According to HSE06 on r2SCAN geometries, an H atom (of a hydroxyl; nearest O at 0.966 and 2.44 Å; its O has Ga at 1.89 Å (which has 4 O), Zn at 1.97 Å (4 O)) at an O vacancy holding two H (charge +2; as one H on metal and a hydroxyl; the missing O was bonded to 2 Ga and 1 Zn; nearest metals Ga at 1.7 Å, Ga at 1.9 Å, In at 4.0 Å, Ga at 4.0 Å and Zn at 4.2 Å) in amorphous InGaZnO4 of low density (5.24 g/cm³) (remark: such values missed their lab check, which had only other elements; a learned potential made the glass) has a quadrupolar coupling C_Q(²H) of 0.297 MHz and an EFG asymmetry parameter η of 0.08.